Calculated properties

When an Al atom (bonded to 3 C, and to O of the surface) of intact adsorbed AlMe3 on silanol-terminated SiO₂ (α-cristobalite, (101) face) with 4.9 single ≡Si–OH sites per nm² (adsorbate coverage of 0.61 per nm²) is calculated with r²SCAN+rVV10, the length of the shortest aluminum–carbon bond is 1.96 Å, the length of the longest aluminum–carbon bond is 1.99 Å, the distance from adsorbate Al to the bonded surface O atom is 2.01 Å and the height z (z = 0 at the top heavy atom of the adsorbate-free surface) is 1.8 Å.
When an Al atom (in C2H6Al; bonded to 2 C, and to 2 F of the surface) of reacted AlMe2Cl (split into C2H6Al (on Al and F) and Cl (on Al)) on (0001)-oriented AlN with three-quarters of a monolayer of fluorine atoms, referenced to the topmost aluminum layer (adsorbate coverage of 1.00 per nm²) is calculated with r²SCAN+rVV10 (remark: the slab has an unscreened polarization field; other products may be lower), the length of the shortest aluminum–carbon bond is 1.90 Å, the length of the longest aluminum–carbon bond is 2.02 Å, the distance from adsorbate Al to the bonded surface F atom is 1.77 Å and the height z (z = 0 at the top heavy atom of the adsorbate-free surface) is 0.9 Å.
When an Al atom (in C2H6Al; bonded to 2 C, and to 4 W of the surface) of reacted AlMe2Cl (split into C2H6Al (on W) and Cl (on W)) on bare W(110) (coverage 0.88 per nm²) is calculated with r²SCAN+rVV10 (remark: other products may be lower), the length of the shortest aluminum–carbon bond is 1.96 Å, the length of the longest aluminum–carbon bond is 2.06 Å, the shortest Al–W_surf bond distance is 2.66 Å, the length of the longest bond from aluminum to surface tungsten is 3.20 Å and the height z (z = 0 at the top heavy atom of the adsorbate-free surface) is 2.2 Å.
We ran r²SCAN+rVV10 on an Al atom (bonded to 3 C, and to 2 Ru and Al of the surface) of intact adsorbed AlMe3 on bare RuAl(110) (coverage 1.00 per nm²) and found that its length of the shortest aluminum–carbon bond is 1.96 Å, its length of the longest aluminum–carbon bond is 2.13 Å, its distance from adsorbate Al to the bonded surface Ru atom is 2.51 Å, its Al–Al_surf bond length is 2.68 Å and its height z (z = 0 at the top heavy atom of the adsorbate-free surface) is 2.1 Å.
When an Al atom (in C4H10Al; bonded to 2 C, and to Ge of the surface) of reacted AlEt3 (split into C4H10Al (on Ge) and C2H5 (on Si)) on Si₀.₅Ge₀.₅(100)(2×1) surface with one hydrogen atom bonded to each end of every dimer (adsorbate coverage of 0.82 per nm²) is calculated with r²SCAN+rVV10 (remark: one random arrangement of the alloy; other products may be lower), the length of the shortest aluminum–carbon bond is 1.96 Å, the length of the longest aluminum–carbon bond is 1.97 Å, the distance from adsorbate Al to the bonded surface Ge atom is 2.48 Å and the height z (z = 0 at the top heavy atom of the adsorbate-free surface) is 2.5 Å.
We ran r²SCAN+rVV10 on an Al atom (bonded to 3 C, and to 2 O of the surface) of intact adsorbed AlMe3 on hydroxylated m-HfO₂(-111) with terminal and bridging OH coverages of 2.3 and 2.3 nm⁻² (adsorbate coverage of 0.76 per nm²) and found that its length of the shortest aluminum–carbon bond is 2.00 Å, its length of the longest aluminum–carbon bond is 2.19 Å, its shortest Al–O_surf bond distance is 1.89 Å, its length of the longest bond from aluminum to surface oxygen is 1.94 Å and its height z (z = 0 at the top heavy atom of the adsorbate-free surface) is 0.6 Å.
We ran r²SCAN+rVV10 on an Al atom (bonded to 3 C, and to N of the surface) of intact adsorbed AlMe3 on amorphous Si₃N₄ surface with 4.3 NH₂ and 4.3 NH groups per nm² (adsorbate coverage of 0.86 per nm²) (remark: one small patch, and a learned potential made the glass; the surface is metastable, as it has a lower form) and found that its length of the shortest aluminum–carbon bond is 1.98 Å, its length of the longest aluminum–carbon bond is 1.99 Å, its distance from adsorbate Al to the bonded surface N atom is 2.04 Å and its height z (z = 0 at the top heavy atom of the adsorbate-free surface) is 0.6 Å.
When an Al atom (bonded to 2 C and Cl, and to Si and Ti of the surface) of intact adsorbed AlMe2Cl on TiSi₂(001) (Strukturbericht C54, clean surface) (adsorbate coverage of 0.64 per nm²) is calculated with r²SCAN+rVV10 (remark: the thin slab distorts; the surface is metastable, as it has a lower form; at best metastable, as a reacted form is lower), the length of the shortest aluminum–carbon bond is 1.96 Å, the length of the longest aluminum–carbon bond is 2.03 Å, the internuclear distance of the aluminum-chlorine bond is 2.34 Å, the distance from adsorbate Al to the bonded surface Si atom is 2.45 Å, the distance from adsorbate Al to the bonded surface Ti atom is 2.95 Å and the height z (z = 0 at the top heavy atom of the adsorbate-free surface) is 2.2 Å.